Simulation summary

non-crystalline InGaZnO4, O atom (bonded to 1 In, 2 Ga and 1 Zn; 3.66 Å from the defect) at interstitial H (charge -1; as a hydroxyl; nearest metals Ga at 2.2 Å, Zn at 2.3 Å, Ga at 2.7 Å, Ga at 2.7 Å and In at 3.0 Å)
functional: DFT (r2SCAN)
remark: such values missed their lab check; a learned potential made the glass; metals trap two of the electrons, and in HSE06 such forms are almost never as stable as charge +1
NQCC C_Q for ¹⁷O: 2.78 MHz
quadrupolar asymmetry: 0.45

a-SiO2 with an OH site density of 4.1 sites/nm², methoxo(methyl)bis(methylcyclopentadienyl)hafnium adsorbed on a full inhibitor layer of trimethoxy(propyl)silane (bound by Si(nPr)(OMe)3 + H* → SiC5H13O2* + CH4O; 2.8 per nm²), less one molecule per cell,, 1.45 nm² supercell, gas pressure 10 Pa
functional: transition-state theory on optB88-vdW//r2SCAN+rVV10
remark: not checked against measurements; one patch of a glass that a learned potential made; the slab has a lower form; with estimated vibrations
common logarithm of the fraction of sites occupied by the intact molecule at equilibrium at 250 °C, disregarding reactions: -4.2